Calculations on an As-for-O substitution (AsO) in ordered inverse spinel zinc orthostannate (space group P4122, No. 91) (on the 8d site with 3 Zn + 1 Sn neighbours at a mean 2.04 Å, with the pure elements as reservoirs) with HSE (remark: a lower state may be missing; not checked against measurements) yield a formation energy with Fermi level in mid gap of 4.52 eV, a most stable charge with Fermi level in mid gap of 5 e, a formation energy with Fermi level at valence band top (charge +5) of -3.76 eV, a formation energy with Fermi level at valence band top (charge +1) of 3.76 eV, a formation energy with Fermi level at valence band top (charge 0) of 6.08 eV and a formation energy with Fermi level at valence band top (charge -1) of 8.99 eV. Calculations on a La–N defect pair (LaZr–NO) in zirconium silicate (space group I41/amd, No. 141) (charge +1, spin 1/2, about C1 symmetry, nucleus: O with 1 Si at 1.60 Å and 2 Zr at 2.12 to 2.50 Å, 2.28 Å from the atom with the most spin) with PBEsol on HSE06 geometries (remark: a lower, rearranged state exists) yield an isotropic ¹⁷O hyperfine coupling a of -20.3 MHz, an axial ¹⁷O hyperfine coupling b (A∥ = a + 2b) of -21.2 MHz, a quadrupole coupling eQVzz/h of ¹⁷O of 3.36 MHz and a net spin on the atom (in its Voronoi cell) of 0.129 electrons.